Computed values

Compound	Symmetry	System	Method	Remark	log10 of the equilibrium association constant K = [XY]/([X][Y]) in dilute solution at 100 °C (pair and free-solute concentrations per host atom)	log10 of the equilibrium association constant K = [XY]/([X][Y]) in dilute solution at 400 °C (pair and free-solute concentrations per host atom)
Ir	Fm-3m	Cu-N pair (Cu on Ir's site and interstitial N), 108-site supercell	RPBE on rescaled r2SCAN geometries	not checked against measurements; only an order of magnitude, with no vibrational entropy	3.1	2.2
molybdenum	Im-3m, No. 229	C-F pair, with C interstitial and F substituting off-center for Mo,, supercell with 108 lattice sites	PBEsol on rescaled r2SCAN geometries	not checked against measurements; may include binding to the vacancy beside F; the interaction reaches far, so further shells and periodic images may matter; only an order of magnitude, with no vibrational entropy	20.3	11.0